Simulation summary

formula  space group  case  theory  remark  result
Cu2CdSiSSe3  Cm, no. 8  uniaxial strain ε = +1.6% along [100]  PBEsol  without LO-TO splitting  highest phonon wavenumber at q = 0 (without LO–TO splitting) 450 cm^-1
PdAg  Pmmn, no. 59  -  LDA  -  V/N 15.0 Å3/atom
FeCuN  P4/nmm, no. 129  pressure: 12 GPa  HISS  doubtful  V/N 10.2 Å3/atom
HfTaSi2C4  P3m1, no. 156  -  HSE06  -  calculated energy band gap 0.00 eV
Na3TeF  Pm-3m  at 6 GPa  B1WC  -  calculated minimum direct energy gap 4.260 eV
Ga3AlP2As2  P3m1, no. 156  uniaxial strain ε = +0.8% along [1-100]  optB88-vdW  -  E_strained − E_unstrained 0.486 meV atom⁻¹; σ_uniaxial (tensile > 0) 0.946 GPa
AgAlGeSe4  I-4, no. 82  -  r²SCAN  -  formation energy per atom -0.56 eV/atom
In5AlP6  P3m1  -  HSE06  -  calculated minimum direct energy gap 1.723 eV